undercoordinated Ge atom (three bonds to Si, one dangling bond) near the boundary between SiO2 and the (001) surface of relaxed Si0.75Ge0.25, 0.5 Å into the Si0.75Ge0.25 from interface 2, total charge +1, reaction: Ge-H + H in a bond of the channel → bare Ge + H2 | r2SCAN + harmonic transition-state theory (remark: one path at one site in one model; may include a change elsewhere in the stack; only H's modes are counted; no tunnelling; the same calculation in HSE06 missed its lab check) | k_H/k_D for the reverse reaction at 125 °C 3.5 | k_H/k_D for the reverse reaction at 400 °C 2.5
oxygen vacancy (V_O) close to the interface between amorphous La2O3 and amorphous HfO2, 1.3 Å into the amorphous HfO2 from interface 1, total charge +1, reaction: H in the O vacancy → the vacancy + H on a nearby anion | r2SCAN + harmonic transition-state theory (remark: one path at one site in one model; the products have a lower arrangement; only H's modes are counted; no tunnelling; not checked against measurements) | k_H/k_D for the reverse reaction at 125 °C 4.3 | k_H/k_D for the reverse reaction at 400 °C 2.5
vacancy on an O site near the interface of SiO2 with polar-face 4H-SiC (structure model 3), 0.6 Å into the amorphous SiO2 from interface 2, the C face, (000-1), of 4H-SiC against SiO2, total charge +1, reaction: among the atoms of Si-H-C, a step that breaks C-H and Si-H and forms C-Si and O-H | r2SCAN + harmonic transition-state theory (remark: one path at one site in one model; a more direct path may be much lower; the products have a lower arrangement; only H's modes are counted; no tunnelling; not checked against measurements) | k_H/k_D for the reverse reaction at 125 °C 3.3 | k_H/k_D for the reverse reaction at 400 °C 2.2
Si dangling bond back-bonded to three O atoms near the interface of SiO2 on Si0.5Ge0.5(001) strained to Si, 3.6 Å into the amorphous SiO2 from interface 2, total charge 0, reaction: Si-H + HCl → Si-Cl + H2 | r2SCAN + harmonic transition-state theory (remark: one path at one site in one model; the products have a lower arrangement; only H's modes are counted; no tunnelling; not checked against measurements) | k_H/k_D for the reverse reaction at 125 °C 2.1 | k_H/k_D for the reverse reaction at 400 °C 2.1
dangling bond on a silicon atom with two Si and one O nearest neighbors, in the vicinity of the Al2O3/Si(001) interface, 0.6 Å into the Si from interface 2, the lower (001) face of Si against Al2O3, total charge 0, reaction: Si• + HCl → Si-Cl + H | r2SCAN + harmonic transition-state theory (remark: one path at one site in one model; the released atom ends up bonded, not free; an end point may not be fully relaxed; more than one step, with one saddle converged; the path dips below its end; only H's modes are counted; no tunnelling; not checked against measurements) | k_H/k_D for the reverse reaction at 125 °C 1.2 | k_H/k_D for the reverse reaction at 400 °C 1.3